First-principles data

Crystal, Space group, System, Method, Result
CaNi2P4, Fddd, "(100) slab, 5.1 Å film", r2SCAN, surface energy 0.8 J/m^2
SrPdAgSi2, I-4m2, "(100) slab, 6.5 Å film", r2SCAN, density of states within about 0.2 eV of the Fermi energy 0.574 states/eV per atom
MoNi9Al2, P4/mmm, "Fe incorporated on the Ni sublattice (Fe_Ni) (site 3 of 4), 1 in 36", r2SCAN, energy of substitution 0.6 eV
Ca2C2At, C2/c, "(010) surface, 8.5 Å film", r2SCAN, average distance from each atom to its closest neighbor 2.179 angstrom; z_max − z_min of the slab's atomic positions 7.118 angstrom; closest atom–atom distance 1.266 angstrom
Mn2Pt9Sn, P4/mmm, "vanadium incorporated on the Mn sublattice, 1 in 4", r2SCAN, unit cell dimension a 3.948 angstrom; cell length c 11.84 angstrom; average distance from the dopant site to its 12 nearest neighbors 2.752 angstrom; ΔV_atom/V_atom -0.276 %
NbIr2Rh, P4/mmm, "Mo incorporated on the Nb sublattice (Mo_Nb), 1 in 8", HSE12s, density of states within about 0.4 eV of the Fermi energy 0.310 states/eV per atom
ScInAl2N4, R-3m, "P substituting for N (site 4 of 5), 3.12% P", r2SCAN, unit cell dimension a 3.081 angstrom; cell length c 60.48 angstrom; average distance from the dopant site to its 6 nearest neighbors 2.318 angstrom; ΔV_atom/V_atom 2.378 %
Zn2HgS3, P1, -, rVV10, electron effective mass m* 0.23 m_0
Ni6Cu5Al, Immm, -, OFR2, density of states within about 0.4 eV of the Fermi energy 1.091 states/eV per atom
MgAu4Zn2Al, R-3m, "(10-10) slab, 6.5 Å film", PBEsol, density of states within about 0.2 eV of the Fermi energy 0.375 states/eV per atom
Au5Ag, Cmmm, "(010) slab, 12.4 Å film", r2SCAN, average distance from each atom to its closest neighbor 2.890 angstrom; z_max − z_min of the slab's atomic positions 10.17 angstrom; closest atom–atom distance 2.883 angstrom
CoWP2, P6_3/mmc, "(11-20) slab, 8.2 Å film", N12, E_vac − EF 4.6 eV